{"formula": "geikielite (MgTiO3)", "sg": "R-3", "xc": "r2SCAN", "band edge's slope at 300 K (valence edge at a fixed lattice) [meV/K]": 0.36, "band edge's zero point shift (valence edge at a fixed lattice) [meV]": 367, "band edge's shift at 300 K (valence edge at a fixed lattice) [meV]": 419}
{"formula": "MgTm2Se4 spinel", "xc": "r2SCAN", "band edge's slope at 300 K (valence edge at a fixed lattice) [meV/K]": 0.27, "band edge's zero point shift (valence edge at a fixed lattice) [meV]": 62, "band edge's shift at 300 K (valence edge at a fixed lattice) [meV]": 118}
{"formula": "Sn3GeTe4", "sg": "R3m, no. 160", "xc": "r2SCAN", "band edge's slope at 300 K (valence edge at a fixed lattice) [meV/K]": -0.18, "band edge's zero point shift (valence edge at a fixed lattice) [meV]": -4, "band edge's shift at 300 K (valence edge at a fixed lattice) [meV]": -49}
{"formula": "InPSe3S", "sg": "P1, no. 1", "xc": "r2SCAN", "band edge's slope at 300 K (valence edge at a fixed lattice) [meV/K]": 0.28, "band edge's zero point shift (valence edge at a fixed lattice) [meV]": 45, "band edge's shift at 300 K (valence edge at a fixed lattice) [meV]": 108}
{"formula": "ZnCu2SiSeS3", "sg": "Cm, no. 8", "xc": "r2SCAN", "band edge's slope at 300 K (conduction edge at a fixed lattice) [meV/K]": -0.21, "band edge's zero point shift (conduction edge at a fixed lattice) [meV]": -47, "band edge's shift at 300 K (conduction edge at a fixed lattice) [meV]": -87}
{"formula": "Mg2GaO5B", "sg": "Pbam, no. 55", "xc": "r2SCAN", "band edge's slope at 300 K (valence edge at a fixed lattice) [meV/K]": 0.44, "band edge's zero point shift (valence edge at a fixed lattice) [meV]": 420, "band edge's shift at 300 K (valence edge at a fixed lattice) [meV]": 484}
{"formula": "paratellurite (TeO2)", "xc": "r2SCAN", "band edge's slope at 300 K (valence edge at a fixed lattice) [meV/K]": 0.42, "band edge's zero point shift (valence edge at a fixed lattice) [meV]": 230, "band edge's shift at 300 K (valence edge at a fixed lattice) [meV]": 309}
{"formula": "β-Sr2SiO4", "sg": "P21/c", "xc": "r2SCAN", "band edge's slope at 300 K (conduction edge at a fixed lattice) [meV/K]": -0.49, "band edge's zero point shift (conduction edge at a fixed lattice) [meV]": -207, "band edge's shift at 300 K (conduction edge at a fixed lattice) [meV]": -292}
{"formula": "Cu2CdGeTeS3", "sg": "Cm", "xc": "r2SCAN", "band edge's slope at 300 K (conduction edge at a fixed lattice) [meV/K]": -0.14, "band edge's zero point shift (conduction edge at a fixed lattice) [meV]": -28, "band edge's shift at 300 K (conduction edge at a fixed lattice) [meV]": -56}
{"formula": "AlIn3Sb4", "sg": "I-42m, no. 121", "xc": "r2SCAN", "band edge's slope at 300 K (conduction edge at a fixed lattice) [meV/K]": -0.08, "band edge's zero point shift (conduction edge at a fixed lattice) [meV]": -7, "band edge's shift at 300 K (conduction edge at a fixed lattice) [meV]": -26}
{"formula": "cubic BaSnO3", "sg": "Pm-3m", "xc": "r2SCAN", "band edge's slope at 300 K (valence edge at a fixed lattice) [meV/K]": 0.29, "band edge's zero point shift (valence edge at a fixed lattice) [meV]": 205, "band edge's shift at 300 K (valence edge at a fixed lattice) [meV]": 249}
{"formula": "Ruddlesden-Popper ZrBa2O4", "sg": "I4/mmm, no. 139", "xc": "r2SCAN", "band edge's slope at 300 K (conduction edge at a fixed lattice) [meV/K]": -0.05, "band edge's zero point shift (conduction edge at a fixed lattice) [meV]": -146, "band edge's shift at 300 K (conduction edge at a fixed lattice) [meV]": -151}
{"formula": "delafossite YCuO2", "sg": "R-3m", "xc": "r2SCAN", "band edge's slope at 300 K (conduction edge at a fixed lattice) [meV/K]": -0.38, "band edge's zero point shift (conduction edge at a fixed lattice) [meV]": -125, "band edge's shift at 300 K (conduction edge at a fixed lattice) [meV]": -200}
{"formula": "3R-MoTe2", "sg": "R3m", "xc": "r2SCAN", "band edge's slope at 300 K (valence edge at a fixed lattice) [meV/K]": 0.05, "band edge's zero point shift (valence edge at a fixed lattice) [meV]": 8, "band edge's shift at 300 K (valence edge at a fixed lattice) [meV]": 19}
{"formula": "YBiP2O8", "sg": "I-4m2, no. 119", "xc": "r2SCAN", "band edge's slope at 300 K (valence edge at a fixed lattice) [meV/K]": 0.33, "band edge's zero point shift (valence edge at a fixed lattice) [meV]": 261, "band edge's shift at 300 K (valence edge at a fixed lattice) [meV]": 313}
{"formula": "α-cristobalite SiO2", "sg": "P41212, no. 92", "xc": "r2SCAN", "band edge's slope at 300 K (conduction edge at a fixed lattice) [meV/K]": -0.39, "band edge's zero point shift (conduction edge at a fixed lattice) [meV]": -250, "band edge's shift at 300 K (conduction edge at a fixed lattice) [meV]": -321}
{"formula": "AlAg2BS4", "sg": "I-4, no. 82", "xc": "r2SCAN", "band edge's slope at 300 K (valence edge at a fixed lattice) [meV/K]": 0.14, "band edge's zero point shift (valence edge at a fixed lattice) [meV]": 59, "band edge's shift at 300 K (valence edge at a fixed lattice) [meV]": 81}
{"formula": "BaTe3", "sg": "P-421m, no. 113", "xc": "r2SCAN", "band edge's slope at 300 K (valence edge at a fixed lattice) [meV/K]": 0.31, "band edge's zero point shift (valence edge at a fixed lattice) [meV]": 34, "band edge's shift at 300 K (valence edge at a fixed lattice) [meV]": 111}
{"formula": "BaSiO3", "sg": "R-3m", "xc": "r2SCAN", "band edge's slope at 300 K (conduction edge at a fixed lattice) [meV/K]": -0.43, "band edge's zero point shift (conduction edge at a fixed lattice) [meV]": -257, "band edge's shift at 300 K (conduction edge at a fixed lattice) [meV]": -322}
{"formula": "monoclinic Dy2O3", "xc": "r2SCAN", "band edge's slope at 300 K (valence edge at a fixed lattice) [meV/K]": 0.39, "band edge's zero point shift (valence edge at a fixed lattice) [meV]": 270, "band edge's shift at 300 K (valence edge at a fixed lattice) [meV]": 330}
{"formula": "TiGe2O6", "sg": "C2/c, no. 15", "xc": "r2SCAN", "band edge's slope at 300 K (valence edge at a fixed lattice) [meV/K]": 0.66, "band edge's zero point shift (valence edge at a fixed lattice) [meV]": 337, "band edge's shift at 300 K (valence edge at a fixed lattice) [meV]": 467}
{"formula": "cubic In2ZnS4", "sg": "Fd-3m, no. 227", "xc": "r2SCAN", "band edge's slope at 300 K (valence edge at a fixed lattice) [meV/K]": 0.30, "band edge's zero point shift (valence edge at a fixed lattice) [meV]": 89, "band edge's shift at 300 K (valence edge at a fixed lattice) [meV]": 148}
{"formula": "2H-SiC", "xc": "r2SCAN", "band edge's slope at 300 K (conduction edge at a fixed lattice) [meV/K]": -0.09, "band edge's zero point shift (conduction edge at a fixed lattice) [meV]": -92, "band edge's shift at 300 K (conduction edge at a fixed lattice) [meV]": -103}
{"formula": "GaBe2CuTe4", "sg": "I-42m, no. 121", "xc": "r2SCAN", "band edge's slope at 300 K (conduction edge at a fixed lattice) [meV/K]": -0.18, "band edge's zero point shift (conduction edge at a fixed lattice) [meV]": -31, "band edge's shift at 300 K (conduction edge at a fixed lattice) [meV]": -70}
{"formula": "CuYBaTe3", "sg": "Cmcm, no. 63", "xc": "r2SCAN", "band edge's slope at 300 K (conduction edge at a fixed lattice) [meV/K]": -0.09, "band edge's zero point shift (conduction edge at a fixed lattice) [meV]": -24, "band edge's shift at 300 K (conduction edge at a fixed lattice) [meV]": -45}
{"formula": "orthorhombic CaGe2O5", "xc": "r2SCAN", "band edge's slope at 300 K (conduction edge at a fixed lattice) [meV/K]": -0.21, "band edge's zero point shift (conduction edge at a fixed lattice) [meV]": -171, "band edge's shift at 300 K (conduction edge at a fixed lattice) [meV]": -201}
{"formula": "cubic RuTe2", "xc": "r2SCAN", "band edge's slope at 300 K (valence edge at a fixed lattice) [meV/K]": 0.40, "band edge's zero point shift (valence edge at a fixed lattice) [meV]": 60, "band edge's shift at 300 K (valence edge at a fixed lattice) [meV]": 143}
{"formula": "AlLiP2S6", "sg": "C2/c, no. 15", "xc": "r2SCAN", "band edge's slope at 300 K (conduction edge at a fixed lattice) [meV/K]": -0.32, "band edge's zero point shift (conduction edge at a fixed lattice) [meV]": -133, "band edge's shift at 300 K (conduction edge at a fixed lattice) [meV]": -183}
{"formula": "beta-Si3N4", "xc": "r2SCAN", "band edge's slope at 300 K (conduction edge at a fixed lattice) [meV/K]": -0.16, "band edge's zero point shift (conduction edge at a fixed lattice) [meV]": -201, "band edge's shift at 300 K (conduction edge at a fixed lattice) [meV]": -222}
{"formula": "ferroelectric orthorhombic ZrO2", "xc": "r2SCAN", "band edge's slope at 300 K (conduction edge at a fixed lattice) [meV/K]": -0.30, "band edge's zero point shift (conduction edge at a fixed lattice) [meV]": -263, "band edge's shift at 300 K (conduction edge at a fixed lattice) [meV]": -309}
{"formula": "Nb2Mg3O8", "sg": "C2/m, no. 12", "xc": "r2SCAN", "band edge's slope at 300 K (valence edge at a fixed lattice) [meV/K]": 0.28, "band edge's zero point shift (valence edge at a fixed lattice) [meV]": 331, "band edge's shift at 300 K (valence edge at a fixed lattice) [meV]": 372}
{"formula": "InY3O6", "sg": "R-3, no. 148", "xc": "r2SCAN", "band edge's slope at 300 K (conduction edge at a fixed lattice) [meV/K]": -0.31, "band edge's zero point shift (conduction edge at a fixed lattice) [meV]": -173, "band edge's shift at 300 K (conduction edge at a fixed lattice) [meV]": -221}